Co2KTe2 (space group Cmmm, no. 65)
functional: DFT (r2SCAN)
D_calc: 5.41 g/cc
E_compound − E_competing phases: 86 meV/atom
cohesive energy (E_coh): 3.34 eV per atom

CHfZr2 (space group R-3m, no. 166)
functional: DFT (r2SCAN)
D_calc: 8.45 g/cc
E_compound − E_competing phases: 30 meV/atom
cohesive energy (E_coh): 6.88 eV per atom
density of states at the Fermi level: 0.51 per eV per atom

Cu4MgO3 (space group Ima2)
functional: DFT (r2SCAN)
D_calc: 6.17 g/cc
cohesive energy (E_coh): 4.24 eV per atom

BeO7Si2Sr2 (space group P-42_1m, no. 113)
functional: DFT (r2SCAN)
D_calc: 3.90 g/cc
E_compound − E_competing phases: 2 meV/atom
cohesive energy (E_coh): 6.27 eV per atom

calcium sulphate (space group P2_13, no. 198)
functional: DFT (r2SCAN)
D_calc: 2.34 g/cc
cohesive energy (E_coh): 5.00 eV per atom
lab value: CaSO4 (Cmcm): cohesive energy = 2887.8 kJ/mol (298 K, enthalpy of atomisation at 298.15 K); CaSO4 (anhydrite, Cmcm): density = 3 g/cm³

Y2O2Se (space group I4/mmm)
functional: r2SCAN+rVV10
D_calc: 5.51 g/cc
E_compound − E_competing phases: 45 meV/atom
cohesive energy (E_coh): 6.84 eV per atom

B2IrOs4ScTa2 (space group P4/mbm, no. 127)
functional: DFT (r2SCAN)
D_calc: 16.93 g/cc
E_compound − E_competing phases: 118 meV/atom
cohesive energy (E_coh): 7.67 eV per atom
density of states at the Fermi level: 0.28 per eV per atom

BiNNi3 (space group I4/mmm, no. 139)
functional: r2SCAN+rVV10
D_calc: 9.23 g/cc
E_compound − E_competing phases: 35 meV/atom
cohesive energy (E_coh): 4.39 eV per atom
density of states at the Fermi level: 0.34 per eV per atom

CCoLa (space group P2_1/c, no. 14)
functional: DFT (r2SCAN)
D_calc: 7.46 g/cc
E_compound − E_competing phases: 25 meV/atom
cohesive energy (E_coh): 5.63 eV per atom
density of states at the Fermi level: 0.19 per eV per atom

CoGeSn (space group P4/nmm, no. 129)
functional: DFT (r2SCAN)
D_calc: 8.13 g/cc
E_compound − E_competing phases: 273 meV/atom
cohesive energy (E_coh): 3.75 eV per atom
density of states at the Fermi level: 0.50 per eV per atom

magnesium sulphide (space group P6_3/m, no. 176)
functional: DFT (r2SCAN)
D_calc: 1.91 g/cc
cohesive energy (E_coh): 3.77 eV per atom
lab value: MgS (Fm-3m): cohesive energy = 739 kJ/mol (heats of formation); MgS (cubic, Fm-3m): density = 2.68 g/cm³ (298 K)

VGa (space group P4/mmm), no spin
functional: DFT (r2SCAN)
D_calc: 7.30 g/cc
cohesive energy (E_coh): 4.01 eV per atom
density of states at the Fermi level: 0.685 per eV per atom

Ba2BiO6Y (space group C2/m, no. 12)
functional: r2SCAN+rVV10
D_calc: 7.07 g/cc
E_compound − E_competing phases: -99 meV/atom
cohesive energy (E_coh): 5.59 eV per atom

O4SSi (space group P1, no. 1)
functional: r2SCAN+rVV10
D_calc: 2.55 g/cc
E_compound − E_competing phases: 47 meV/atom
cohesive energy (E_coh): 5.24 eV per atom

BaS5SrY2 (space group Pbam, no. 55)
functional: DFT (r2SCAN)
D_calc: 3.86 g/cc
E_compound − E_competing phases: 53 meV/atom
cohesive energy (E_coh): 5.41 eV per atom

NbO5Sc2 (space group Pnnm, no. 58), non-spin-polarized
functional: DFT (r2SCAN)
D_calc: 4.19 g/cc
cohesive energy (E_coh): 6.99 eV per atom